1. TlIBr (I4/mmm): r²SCAN+rVV10 heat of formation -0.62 eV/atom